VNiO4 (C2/m), +1.5% uniaxial strain along [010] | DFT-r2SCAN | electronic density of states near the Fermi level (within about 0.4 eV) 0.199 states/eV per atom | spin polarization P close to the Fermi level 95.80 % | maximum atom-resolved spin moment 0.932 μB | E_strain 1.607 meV per atom | uniaxial normal stress (compression negative) 3.353 GPa
Pd2Ru3Sc6 (Immm) | SOGGA | electronic density of states near the Fermi level (within about 0.4 eV) 0.508 states/eV per atom